First-principles data

amorphous InGaZnO4 of low density (4.75 g/cm³), In atom (bonded to 4 O; to 5 O without the defect; 2.32 Å from the defect) at an O vacancy (charge +2; the missing O was bonded to 1 In, 1 Ga and 1 Zn; nearest metals In at 2.3 Å, Zn at 2.4 Å, Ga at 2.7 Å, Zn at 2.9 Å and Zn at 3.5 Å)
functional: r²SCAN
remark: not checked against measurements; a learned potential made the glass; includes a lasting rearrangement of the glass; without the cell's charged background, about 0.2 eV higher per unit of positive charge; with the core hole its sign may differ
initial-state In 1s core-level binding energy shift relative to the In average in the defect-free film: 0.80 eV
initial-state In 1s core-level shift (CLS) from the same atom's binding energy in the pristine structure: 0.89 eV

OH-terminated amorphous SiO2 (4.1 OH nm⁻²), reaction O-H* + Ru(PhEt)(Et-chd) → O-Ru(PhEt)(Et-chd·H)* (Ru(PhEt)(Et-chd) = (1-ethyl-1,4-cyclohexadiene)(ethylbenzene)ruthenium) at a full inhibitor layer of (dimethylamino)trimethylsilane (bound by SiMe3(NMe2) + H* → SiC3H9* + C2H7N; 2.8 per nm²), less one molecule per cell,, 1.45 nm² cell, gas at 10 Pa
functional: transition-state theory on r2SCAN+rVV10
remark: not checked against measurements; an unconfirmed saddle; one patch of a glass that a learned potential made; the slab has a lower form; with estimated vibrations
Arrhenius activation energy of the reaction from the adsorbed state at 250 °C: 1.05 eV
log10(ν / s⁻¹) of the reaction out of the adsorbed state at 250 °C: 13.0
log10(k/s⁻¹) from the adsorbed state at 250 °C: 2.9
base-10 logarithm of the reverse rate coefficient in s⁻¹ at 250 °C: 10.8
log10(r_fwd / s⁻¹) per site at 250 °C, reverse reaction neglected: -4.9

diamond cubic silicon, vanadium on a lattice site, charge -1, spin 1, about Td symmetry, nucleus: V with 4 Si at 2.44 to 2.45 Å, part of the defect and with the most spin
functional: DD-PBE0 on HSE06 geometries
remark: not checked against measurements
⁵¹V quadrupolar coupling constant: 0.00 MHz

monoclinic hafnium oxide, point defect Ni_Hf, charge +2, spin 1, about C1 symmetry, nucleus: Hf with 7 O at 2.01 to 2.28 Å, 4.04 Å from the atom with the most spin
functional: PBEsol on HSE06 geometries
remark: a lower, rearranged state exists
Voronoi atomic spin population ρ: -0.009 electrons

CO2 adsorbed on OH-terminated amorphous Al2O3 (7.2 OH nm⁻²), coverage 0.90 per nm², reacted: CHO3 (with OH from the surface, on Al)
functional: RPBE-D3//r2SCAN+rVV10
remark: not checked against measurements; one small patch, and a learned potential made the glass; the surface is metastable, as it has a lower form; other products may be lower
reactive adsorption energy E_ads vs. gas-phase adsorbate (more negative = stronger binding): -0.40 eV

bare Ru(0001) slab, RuO4 adsorbed on a full inhibitor layer of butanal (bound by butanal → C4H7O* + ½ H2; 3.8 per nm²), less one molecule per cell,, 1.57 nm² cell, gas at 10 Pa
functional: transition-state theory on r2SCAN+rVV10
remark: not checked against measurements; with estimated vibrations
log10 of the equilibrium fractional coverage by the intact molecule at 250 °C, ignoring reactions: 0.0